According to r²SCAN+U, K2MgCrF6 in No. 139 has a mean Bader charge (K) of 0.89 e, a mean Bader charge (Mg) of 1.79 e, a mean Bader charge (Cr) of 1.59 e and a mean Bader charge (F) of -0.86 e.
At the r²SCAN+rVV10 level, CsCuS6 in No. 2 shows an electron mass (at 10° from [01−1]) of 0.62 m_e, an electron mass (at 10° from [1−1−1]) of 1.4 m_e and an electron mass (at 22° from a) of 2.2 m_e.
At the r²SCAN level, Ni3Sn-type LaAl3 in P63/mmc shows an interband ε2 (0.5 eV) of 31, an interband ε2 (0.75 eV) of 33, an interband ε2 (1 eV) of 41, an interband ε2 (1.25 eV) of 35, an interband ε2 (1.5 eV) of 38 and an interband ε2 (2 eV) of 30.
At the r²SCAN level, Ag3Zn2Ga in No. 63 shows a colour CIELAB (L*) of 91, a colour CIELAB (a*) of 1, a colour CIELAB (b*) of -1 and a colour CIELAB (C*) of 1.